Q: What does rVV10 give for Cs1 S2 Ti1 [#160]?
A: The magnetic moment is 0.24 μB per atom.

Q: What does r2SCAN meta-GGA give for Al2 Mn1 Ni3 [#164]?
A: The magnetic moment is 0.77 μB per atom.

Q: What does DFT-LDA give for Nb1 Pt1 S2 Se2 [#6] (at p = 1 GPa)?
A: The density of states within about 0.2 eV of the Fermi level is 0.511 states/eV per atom.

Task: estimate the DFT-LDA result for LaNiO6Br [P312] (spins parallel) (remark: doubtful: this method may have relaxed the cell to another structure than the given one).
Answer: volume 12.4 Å³ per atom

Q: What does r2SCAN meta-GGA give for Co2 Fe9 Mo3 [#38] (at p = 15 GPa) (remark: doubtful)?
A: The density of states within about 0.4 eV of the Fermi level is 0.621 states/eV per atom, the spin polarisation near the Fermi level is 5.17 % and the largest spin moment on one atom is 2.967 μB.

Task: estimate the r2SCAN meta-GGA result for As4 Hg1 Mg1 Pb2 [#82] (at the lattice parameters of MgHgSn<sub>2</sub>As<sub>4</sub>).
Answer: bulk modulus 62 GPa

Task: estimate the MVS result for Co6 Sb1 Si1 [#123] (-2.25% uniaxial strain parallel to [001]).
Answer: calculated band gap 0.00 eV

Q: What does DFT (PBEsol) give for D024 TiPt<sub>3</sub> ([0001], [11-20] shear strain component = +3.38%)?
A: The density of states within about 0.4 eV of the Fermi level is 0.559 states/eV per atom, the energy relative to the unstrained cell is 5.255 meV/atom and the shear stress is 3.339 GPa.

Task: estimate the HSE06 hybrid DFT result for FeCu12In3 [P4/mmm].
Answer: magnetic moment 0.18 μB per atom

Q: What does PET-OMat-S (machine-learned potential) give for Cs2FeF5 [P4/mmm]?
A: The volume is 23.0 Å³ per atom.

Q: What does r2SCAN meta-GGA give for N5 Zr4 [#87]?
A: The lattice constant a is 7.263 Å, the lattice constant c is 4.460 Å, the density is 6.139 g/cm³, the mean distance to the nearest neighbour is 2.190 Å, the shortest distance from N to its first shell of neighbours is 2.185 Å and the longest distance from N to its first shell of neighbours is 2.406 Å.

Q: What does r²SCAN-L give for Au6 In1 Sn1 [#65] ([100], [010] shear strain component = +0.75%)?
A: The reflectance at 589 nm is 72.63 %, the refractive index at 589 nm is 1.736, the extinction coefficient at 589 nm is 4.229, the refractive index at 193 nm is 1.173 and the extinction coefficient at 193 nm is 1.725.

Q: What does r2SCAN meta-GGA give for Ag1 Se3 Sn2 [#71]?
A: The lattice constant a is 4.134 Å, the lattice constant b is 5.756 Å, the lattice constant c is 12.32 Å, the density is 6.593 g/cm³, the mean distance to the nearest neighbour is 2.878 Å and the shortest distance from Sn to its first shell of neighbours is 2.878 Å.

Task: estimate the rev-vdW-DF2 result for Pt2 Se10 Sn2 Ti1 [#12].
Answer: volume 23.5 Å³ per atom

Task: estimate the r²SCAN0 result for As1 Bi2 O8 V1 [#82].
Answer: calculated smallest direct gap 4.625 eV and median energy of the optical transitions 8.729 eV

Task: estimate the HSE06 hybrid DFT result for Cl3 Cu1 Li2 [#139].
Answer: density 3.006 g/cm³, mean distance to the nearest neighbour 2.563 Å, lattice constant a 3.626 Å, lattice constant c 15.44 Å and mean distance from the Li site to its 6 nearest neighbours 2.566 Å

Task: estimate the Stillinger-Weber (force field) result for Cd7 Hg1 Se7 Te1 [#156].
Answer: elastic constant C44 25.22 GPa, Poisson's ratio (Hill average) 0.274, longitudinal speed of sound in a polycrystal 3.789 km/s, transverse speed of sound in a polycrystal 2.114 km/s and elastic Debye temperature 229.5 K

Q: What does rVV10 give for C7H6ClN3O4S2 [P1] (+1.5% biaxial strain in the (001) plane)?
A: The calculated smallest direct gap is 3.352 eV.

Task: estimate the MACE-MPA-0+D3(BJ) (machine-learned potential) result for C2 Cl4 [#14] (at p = 2 GPa) (remark: doubtful: it relaxed to a cell whose proportions differ from the given one's by over 8%).
Answer: volume 19.6 Å³ per atom

Q: What does DFT (PBEsol) give for Bi1 Rh3 Zn2 [#164]?
A: The lowest optical phonon at the zone centre (negative if imaginary) is 111.0 cm⁻¹.

Q: What does DFT (PBEsol) give for ZnNiO2 [R3m] (spins up-down-up-down)?
A: The density of states within about 0.4 eV of the Fermi level is 0.723 states/eV per atom and the largest spin moment on one atom is 1.245 μB.

Q: What does DFT-LDA give for H1 Rh1 S2 [#31] ((010) biaxial strain, ε = +1.6%)?
A: The volume is 15.0 Å³ per atom.

Task: estimate the RS-DDH result for C<sub>34</sub>H<sub>16</sub> [#14] ((001) biaxial strain, ε = -2.25%).
Answer: calculated smallest direct gap 2.772 eV

Task: estimate the PET-OMat-S (machine-learned potential) result for TiAg2Al [Fm-3m].
Answer: volume 16.7 Å³ per atom